Within rev-vdW-DF2//r2SCAN+rVV10, the reaction [C2H3O2]* + Hf(NO3)4 → NO3* + [C2H3O2]Hf(NO3)3* at a full inhibitor layer of acetic acid (bound by AcOH + OH* → C2H3O2* + H2O; 6.7 per nm²), less one molecule per cell, on non-crystalline HfO2 with 6.7 surface OH groups per square nanometer (1.19 nm² cell) (remark: not checked against measurements; from a constrained structure, not a true saddle; one patch of a glass that a learned potential made) is found to have a ΔE_TS (vs. separated reactants) of 0.48 eV and an activation barrier from the adsorbed state of 1.84 eV. Within r2SCAN+rVV10, the reaction [C2H3O2]* + Hf(MeCp)2Me2 → Me* + [C2H3O2]Hf(MeCp)2Me* (Hf(MeCp)2Me2 = dimethylbis(methylcyclopentadienyl)hafnium) at a full inhibitor layer of acetic acid (bound by AcOH → C2H3O2* + ½ H2; 7.4 per nm²) on clean (110) surface of tungsten (1.48 nm² cell) (remark: not checked against measurements; from a constrained structure, not a true saddle) is found to have a ΔE_TS (vs. separated reactants) of 6.53 eV and an activation barrier from the adsorbed state of 7.00 eV.